Simulation summary

We ran transition-state theory on ωB97M-V//r2SCAN+rVV10 on the reaction [C6H6N]* + Ru(tmm)(CO)3 → [C6H6N]Ru(tmm)(CO)2* + CO (Ru(tmm)(CO)3 = tricarbonyl(trimethylenemethane)ruthenium) at a full inhibitor layer of aniline (bound by aniline → C6H6N* + H*; 2.7 per nm²) on bare noncrystalline Al$_2$O$_3$ (10 Pa gas pressure, 1.11 nm² cell) (remark: not checked against measurements; an unconfirmed saddle; one patch of a glass that a learned potential made; with estimated vibrations) and found that its activation energy of the reaction from the adsorbed state, from the local Arrhenius slope at 250 °C is 2.13 eV, its common logarithm of the forward reaction rate coefficient (per second, from the adsorbed state) at 250 °C is -6.4, its common logarithm of the rate coefficient for the reverse process (per second) at 250 °C is 4.7 and its log10 of the reaction probability per impingement at T = 250 °C is -14.3.
We ran transition-state theory on optB88-vdW//r2SCAN+rVV10 on the reaction Si2Cl6 → Si(SiCl3)Cl2* + Cl* at a full inhibitor layer of butanethiol (bound by BuSH → C4H9S* + ½ H2; 6.1 per nm²), less one molecule per cell, on clean W(110) surface (10 Pa gas pressure, 1.48 nm² cell) (remark: not checked against measurements; from a constrained structure, not a true saddle; the reference layer relaxed to a lower form; the top may be a constrained point on the way into the layer; with estimated vibrations) and found that its activation energy of the reaction from the adsorbed state, from the local Arrhenius slope at 400 °C is 1.29 eV, its common logarithm of the forward reaction rate coefficient (per second, from the adsorbed state) at 400 °C is 2.7 and its log₁₀ of the forward reaction rate per surface site (s⁻¹) at 400 °C, back reaction ignored is -5.6.
We ran transition-state theory on HSE06-D3(BJ)//r2SCAN+rVV10 on the reaction O-H* + HfCpCl3 → O-Hf(C5H5)Cl2* + HCl (HfCpCl3 = trichloro(cyclopentadienyl)hafnium) at a full inhibitor layer of butanethiol (bound by BuSH + OH* → C4H9S* + H2O; 3.3 per nm²) on amorphous HfO$_2$ with 6.7 OH/nm² (10 Pa gas pressure, 1.19 nm² cell) (remark: not checked against measurements; from a constrained structure, not a true saddle; one patch of a glass that a learned potential made; with estimated vibrations) and found that its activation energy of the reaction from the adsorbed state, from the local Arrhenius slope at 250 °C is 1.14 eV, its common logarithm of the forward reaction rate coefficient (per second, from the adsorbed state) at 250 °C is 1.2 and its log10 of the reaction probability per impingement at T = 250 °C is -3.1.
When the reaction O-H* + NiCp2 → O-Ni(C5H5)* + CpH (NiCp2 = bis(cyclopentadienyl)nickel) at a full inhibitor layer of (dimethylamino)trimethylsilane (bound by SiMe3(NMe2) + H* → SiC3H9* + C2H7N; 0.7 per nm²) on SiOCH model surface of methylated a-SiO$_2$ (2.8 Si-CH$_3$/nm², 1.4 OH/nm²) (10 Pa gas pressure, 1.45 nm² cell) is calculated with transition-state theory on optB88-vdW//r2SCAN+rVV10 (remark: not checked against measurements; one patch of a glass that a learned potential made; the slab may have a lower form; with estimated vibrations), the activation energy of the reaction from the adsorbed state, from the local Arrhenius slope at 250 °C is 1.10 eV, the common logarithm of the forward reaction rate coefficient (per second, from the adsorbed state) at 250 °C is 1.2, the common logarithm of the rate coefficient for the reverse process (per second) at 250 °C is 6.2, the Arrhenius activation energy for desorption of the gaseous product at 250 °C is 0.82 eV, the log10[k$_{des}$(product) (s⁻¹)] at 250 °C is 8.9 and the log10 of the reaction probability per impingement at T = 250 °C is -8.8.
When the reaction [C6H5N]H* + NiCp2 → [C6H5N]Ni(C5H5)* + CpH (NiCp2 = bis(cyclopentadienyl)nickel) at a full inhibitor layer of aniline (bound by aniline → C6H6N* + ½ H2; 4.5 per nm²), less one molecule per cell, on clean (100) surface of TiN (10 Pa gas pressure, 1.78 nm² cell) is calculated with transition-state theory on r2SCAN+rVV10 (remark: not checked against measurements; a spectator ligand has slipped on or left its metal; with estimated vibrations), the activation energy of the reaction from the adsorbed state, from the local Arrhenius slope at 250 °C is 2.82 eV, the log10(A / s⁻¹) for the reaction from the adsorbed state at 250 °C is 12.9, the common logarithm of the forward reaction rate coefficient (per second, from the adsorbed state) at 250 °C is -14.3, the common logarithm of the rate coefficient for the reverse process (per second) at 250 °C is 9.0 and the log10 of the reaction probability per impingement at T = 250 °C is -25.4.
When the reaction Ru(tmm)(CO)3 → Ru(tmm)(CO)2* + CO* (Ru(tmm)(CO)3 = tricarbonyl(trimethylenemethane)ruthenium) at a full inhibitor layer of 1-octanethiol (bound by OctSH → C8H17S* + ½ H2; 5.7 per nm²) on clean Ru(0001) surface (10 Pa gas pressure, 1.57 nm² cell) is calculated with transition-state theory on r2SCAN+rVV10 (remark: not checked against measurements; a higher saddle may lie on the way; an unconfirmed saddle; the inhibitors move aside, over an unknown barrier; with estimated vibrations), the activation energy of the reaction from the adsorbed state, from the local Arrhenius slope at 250 °C is 2.27 eV, the log10(A / s⁻¹) for the reaction from the adsorbed state at 250 °C is 12.5, the common logarithm of the forward reaction rate coefficient (per second, from the adsorbed state) at 250 °C is -9.5, the common logarithm of the rate coefficient for the reverse process (per second) at 250 °C is 9.4 and the log₁₀ of the forward reaction rate per surface site (s⁻¹) at 250 °C, back reaction ignored is -20.9.
We ran transition-state theory on optB88-vdW//r2SCAN+rVV10 on the reaction Mo(CO)6 → Mo(CO)5* + CO on θ-TaN(0001) with a complete NH layer occupying the sites of the next N layer (10 Pa gas pressure, 0.89 nm² cell) (remark: r2SCAN+rVV10 missed its lab check on sticking probabilities; a structure isn't fully relaxed; its electronic state is in doubt) and found that its activation energy of the reaction from the adsorbed state, from the local Arrhenius slope at 250 °C is 1.28 eV, its common logarithm of the forward reaction rate coefficient (per second, from the adsorbed state) at 250 °C is 1.6 and its log10 of the reaction probability per impingement at T = 250 °C is -10.9.
When the reaction RuO4 → RuO3* + O* on bare Cu(110) (1.08 nm² cell, gas at 10 Pa) is calculated with transition-state theory on optB88-vdW//r2SCAN+rVV10 (remark: r2SCAN+rVV10 missed its lab check on sticking probabilities), the activation energy of the reaction from the adsorbed state, from the local Arrhenius slope at 250 °C is 0.45 eV, the common logarithm of the forward reaction rate coefficient (per second, from the adsorbed state) at 250 °C is 8.5, the common logarithm of the rate coefficient for the reverse process (per second) at 250 °C is 5.8 and the log₁₀ of the forward reaction rate per surface site (s⁻¹) at 250 °C, back reaction ignored is 4.3.
We ran transition-state theory on r2SCAN+rVV10 on the reaction SiMe3(NMe2) → SiMe3* + NMe2* (SiMe3(NMe2) = (dimethylamino)trimethylsilane) on OH-terminated wurtzite ZnO(0001) with a bridging hydroxyl density of 5.6 nm⁻² (10 Pa gas pressure, 1.08 nm² cell) (remark: this method missed its lab check on sticking probabilities; a lower path may exist; an unconfirmed saddle; includes a rearrangement of the surface; the polar slab has an unscreened field; the saddle may be that of another motion; with estimated vibrations) and found that its activation energy of the reaction from the adsorbed state, from the local Arrhenius slope at 250 °C is 0.67 eV, its common logarithm of the forward reaction rate coefficient (per second, from the adsorbed state) at 250 °C is 5.2 and its log₁₀ of the forward reaction rate per surface site (s⁻¹) at 250 °C, back reaction ignored is -0.9.
We ran transition-state theory on ωB97M-V//r2SCAN+rVV10 on the reaction Ru(tmm)(CO)3 → RuC7H6O3* (in which the surface's O-H bond parts; Ru(tmm)(CO)3 = tricarbonyl(trimethylenemethane)ruthenium) on (0001) facet of hexagonal La$_2$O$_3$ bearing 10.0 hydroxyl (OH) groups per square nanometer (10 Pa gas pressure, 1.20 nm² cell) (remark: r2SCAN+rVV10 missed its lab check on sticking probabilities; includes a rearrangement of the surface; the slab has a lower form; the surface has many forms, and lower ones may exist) and found that its activation energy of the reaction from the adsorbed state, from the local Arrhenius slope at 250 °C is 0.72 eV, its common logarithm of the forward reaction rate coefficient (per second, from the adsorbed state) at 250 °C is 5.0 and its log₁₀ of the forward reaction rate per surface site (s⁻¹) at 250 °C, back reaction ignored is -1.8.
We ran transition-state theory on r2SCAN+rVV10 on the reaction WF5* + H2 → WHF4* + HF on NH$_2$/NH-terminated a-Si$_3$N$_4$ (4.3 and 4.3 groups/nm², respectively) following N–H* + WF$_6$(g) → N–WF$_5$* + HF(g) (10 Pa gas pressure, 1.16 nm² cell) (remark: not checked against measurements; its edge-sharing tetrahedra may be unusually reactive; one patch of a glass that a learned potential made; the precursor's own reaction is doubtful; the slab has a lower form) and found that its activation energy of the reaction from the adsorbed state, from the local Arrhenius slope at 250 °C is 1.30 eV, its log10(A / s⁻¹) for the reaction from the adsorbed state at 250 °C is 11.9, its common logarithm of the forward reaction rate coefficient (per second, from the adsorbed state) at 250 °C is -0.6, its common logarithm of the rate coefficient for the reverse process (per second) at 250 °C is 10.9, its Arrhenius activation energy for desorption of the gaseous product at 250 °C is 0.60 eV and its log10(ν$_{des}$ / s⁻¹) of the gaseous product at 250 °C is 15.0.
We ran transition-state theory on rev-vdW-DF2//r2SCAN+rVV10 on the reaction Ru(tmm)(CO)3 → Ru(tmm)(CO)2* + CO* (Ru(tmm)(CO)3 = tricarbonyl(trimethylenemethane)ruthenium) at a full inhibitor layer of (dimethylamino)trimethylsilane (bound by SiMe3(NMe2) → SiC5H14N* + H*; 2.7 per nm²) on clean (111) face of CoSi$_2$ exposing a Si-Co-Si triple layer (10 Pa gas pressure, 1.10 nm² cell) (remark: not checked against measurements; a higher saddle may lie on the way; a spectator ligand has slipped on or left its metal; from a constrained structure, not a true saddle; the top may be a constrained point on the way into the layer; with estimated vibrations) and found that its activation energy of the reaction from the adsorbed state, from the local Arrhenius slope at 250 °C is 2.29 eV, its common logarithm of the forward reaction rate coefficient (per second, from the adsorbed state) at 250 °C is -11.4, its common logarithm of the rate coefficient for the reverse process (per second) at 250 °C is 12.3 and its log₁₀ of the forward reaction rate per surface site (s⁻¹) at 250 °C, back reaction ignored is -21.7.